Computed values

[rev-vdW-DF2] surface reaction ZrCpCl3* + AlH2* → ZrCpCl2* + AlH2Cl* on the Al-terminated (110) surface of D0_23 ZrAl3 (remark: the barrier may be too low, as DFT didn't follow the whole path): breaking Zr-Cl bond distance at the TS = 3.15 Å, Cl-Al bond length in the transition state (forming bond) = 2.62 Å, modulus of the imaginary harmonic frequency of the transition structure on a rigid slab = 68 cm^-1, net QTAIM charge on the adsorbate in the transition state = -1.62 e, E_ZPE(TS) − E_ZPE(IS) = 0.01 eV